Q: What does MS1 give for the (100) facet of LiO3 (lithium ozonide) in Imm2, orthorhombic (8.2 Å thin film)?
A: The near-Fermi-level density of states (DOS, window half-width ≈ 0.2 eV) is 0.409 states/eV per atom.

Q: What does DFT (r2SCAN) give for CoNiTiZn(110) in F-43m, cubic (6.1 Å thin film)?
A: The near-Fermi-level density of states (DOS, window half-width ≈ 0.2 eV) is 0.818 states/eV per atom.

Task: estimate the DFT (LDA) result for BiCu2Sc2 in P4/mbm, tetragonal.
Answer: near-Fermi-level density of states (DOS, window half-width ≈ 0.2 eV) 0.469 states/eV per atom

Q: What does DFT (r2SCAN) give for MnTi2Zr in P4/mmm, tetragonal?
A: The near-Fermi-level density of states (DOS, window half-width ≈ 0.2 eV) is 1.072 states/eV per atom and the Fermi velocity averaged over the Fermi surface is 2.411 10⁵ m/s.

Task: estimate the hybrid DFT (HSE06) result for a (001)-oriented film of CaF6In (thickness ~13 Å, Br replacing the outermost F atoms).
Answer: near-Fermi-level density of states (DOS, window half-width ≈ 0.2 eV) 1.193 states/eV per atom

Task: estimate the r2SCAN+SOC result for CeP2Ru2(100) in I4/mmm, tetragonal (6.0 Å thin film) (remark: doubtful: the cell's symmetry or starting geometry may have kept it from a lower structure).
Answer: near-Fermi-level density of states (DOS, window half-width ≈ 0.2 eV) 1.438 states/eV per atom

Q: What does DFT (r2SCAN) give for TaW(110) in Fd-3m, cubic (6.8 Å thin film)?
A: The near-Fermi-level density of states (DOS, window half-width ≈ 0.2 eV) is 0.874 states/eV per atom.

Q: What does r2SCAN+D3(BJ) give for the (11-20) surface of Ca2LaZn2Ga2 in R-3m (11.1 Å film) (remark: doubtful: the cells may differ in a second way, such as a distortion that only some of them made, so their differences needn't come from the stated change)?
A: The near-Fermi-level density of states (DOS, window half-width ≈ 0.2 eV) is 0.640 states/eV per atom.

Task: estimate the SCAN+rVV10 result for CCrNW(11-20) in P3m1, trigonal (5.6 Å thin film).
Answer: near-Fermi-level density of states (DOS, window half-width ≈ 0.2 eV) 0.509 states/eV per atom

Q: What does HISS give for GeNi4Si3(010) in Pmn21, orthorhombic (10.4 Å thin film) (remark: doubtful)?
A: The near-Fermi-level density of states (DOS, window half-width ≈ 0.2 eV) is 0.230 states/eV per atom.

Q: What does DFT (PBEsol) give for Ag4CuS2 in R-3m, rhombohedral (remark: doubtful: the average over energy may be far from the value at the Fermi level itself, and can even change the other way)?
A: The near-Fermi-level density of states (DOS, window half-width ≈ 0.2 eV) is 0.306 states/eV per atom.

Q: What does DFT (PBEsol) give for a (11-20)-oriented film of Al2H2Sr (thickness: approx. 14 Å)?
A: The near-Fermi-level density of states (DOS, window half-width ≈ 0.2 eV) is 0.292 states/eV per atom.

Q: What does hybrid DFT (HSE06) give for a 2D form of Te6Ti2Zr in P-31m, trigonal (number of layers: 1)?
A: The near-Fermi-level density of states (DOS, window half-width ≈ 0.2 eV) is 0.263 states/eV per atom.

Q: What does DFT (r2SCAN) give for AgAlSc4Zn2(10-10) in R-3m, rhombohedral (5.5 Å thin film)?
A: The near-Fermi-level density of states (DOS, window half-width ≈ 0.2 eV) is 0.921 states/eV per atom.

Q: What does HSEsol+SOC give for BaCu4P2(110) in C2/m, monoclinic (11.4 Å thin film)?
A: The near-Fermi-level density of states (DOS, window half-width ≈ 0.2 eV) is 0.236 states/eV per atom.

Q: What does HISS give for Ta3IrRh2 in P4/mmm?
A: The near-Fermi-level density of states (DOS, window half-width ≈ 0.2 eV) is 0.625 states/eV per atom.